First-principles data

r2SCAN+rVV10//rev-vdW-DF2 predicts that the surface reaction SiI3CH3_ads → SiI2CH3_ads + I_ads on single-crystal Mo(110) (remark: the same calculation in rev-vdW-DF2 missed its lab check; it probably has a faster way to split; no saddle, as the path falls straight to the products; a reactant or product has no intact minimum; further bonds break past the saddle) has a highest energy on the proposed pathway, relative to the vapor-phase reactant of -1.29 eV.
RPBE//rev-vdW-DF2 predicts that scission of surface-bound Zn(C2H5)2 into surface-bound Zn(C2H5) and C2H5 on Ru(0001) (remark: it probably has a faster way to split; no saddle was found on the path; a reactant or product has no intact minimum) has a highest energy on the proposed pathway, relative to the vapor-phase reactant of 0.18 eV.
RPBE//rev-vdW-DF2 gives the dissociation of adsorbed SiH3F into adsorbed SiH2F and H on the Ni/Si-terminated NiSi(111) surface (remark: no saddle was found on the path) a highest energy on the proposed pathway, relative to the vapor-phase reactant of 0.34 eV.
rev-vdW-DF2 predicts that the Al(C2H5)3* fragmentation step giving Al(C2H5)2* + C2H5* on an IrAl(110) slab with an Al/Ir mixed termination (remark: this method missed its lab check; it probably has a faster way to split; no saddle, as the path falls straight to the products; the top lies below the separated reactants or products) has a highest energy on the proposed pathway, relative to the vapor-phase reactant of -2.08 eV.
RPBE//rev-vdW-DF2 gives the surface reaction SiH2F2_ads → SiHF2_ads + H_ads on single-crystal Rh(111) (remark: it probably has a faster way to split; no saddle was found on the path; a reactant or product has no intact minimum) a highest energy on the proposed pathway, relative to the vapor-phase reactant of 0.09 eV.
RPBE//rev-vdW-DF2 gives the reaction SiH(CH3)3* → Si(CH3)3* + H* on W(110) (remark: it probably has a faster way to split; no saddle was found on the path; a reactant or product has no intact minimum) a highest energy on the proposed pathway, relative to the vapor-phase reactant of -0.08 eV.
r2SCAN+rVV10//rev-vdW-DF2 predicts that the reaction Al(CH3CH(CH2)CH3)2(CH2CHCH2)* → Al(CH3CH(CH2)CH3)2* + CH2CHCH2* on Al/Co-terminated CoAl(110) (remark: the same calculation in rev-vdW-DF2 missed its lab check; no saddle, as the path falls straight to the products; the slab's lower magnetic state isn't used) has a highest energy on the proposed pathway, relative to the vapor-phase reactant of -3.37 eV.
RPBE//rev-vdW-DF2 gives the reaction Ru(Me-amd)2(CO)2* → Ru(CH3NC(CH3)NCH2)(Me-amd)(CO)2* + H* on Ru/Si-terminated CsCl-type RuSi(110) (Me-amd: N,N'-dimethylacetamidinate) (remark: no saddle, and the path may rise further) a highest energy on the proposed pathway, relative to the vapor-phase reactant of 0.90 eV.
rev-vdW-DF2 predicts that IrF6* dissociation to IrF5* + F* on Al/Ir(111) with 11.6 Al atoms/nm² (simulation cell of 1.03 nm² in the surface plane) (remark: this method missed its lab check on clean surfaces' barriers; the surface itself rearranges; the search may have missed a lower arrangement of the layer; no saddle was found on the path; further bonds break past the saddle) has a highest energy on the proposed pathway, relative to the vapor-phase reactant of -6.87 eV.
RPBE//rev-vdW-DF2 predicts that the reaction MoO2Cl2* → MoO2Cl* + Cl* on Si-terminated tetragonal MoSi2(112) precovered with 8.1 Cl per nm² (1.24 nm² cell) (remark: the layer has a lower arrangement that the search missed; the surface itself rearranges; the layer rearranges into a higher form than its reference, and a lower one may exist; may include a further rebuilding of the surface; no saddle was found on the path) has a highest energy on the proposed pathway, relative to the vapor-phase reactant of 2.21 eV and a peak energy shift ΔE_peak vs. the clean surface (proposed path, gas-referenced energies) of 3.42 eV.
r2SCAN+rVV10//rev-vdW-DF2 predicts that the reaction AlH2(Me-amd)* → AlH(Me-amd)* + H* on Cu(111) (Me-amd: N,N'-dimethylacetamidinate) (remark: the same calculation in rev-vdW-DF2 missed its lab check; no saddle, as the path falls straight to the products; a reactant or product has no intact minimum) has a highest energy on the proposed pathway, relative to the vapor-phase reactant of -2.08 eV.
optB88-vdW//rev-vdW-DF2 predicts that the reaction HCl* → Cl* + H* on Si/Ti-terminated C54-TiSi2(131) (axes a < b < c) (remark: the same calculation in rev-vdW-DF2 missed its lab check; probably too high; no saddle, as the path falls straight to the products; a reactant or product has no intact minimum) has a highest energy on the proposed pathway, relative to the vapor-phase reactant of -0.72 eV.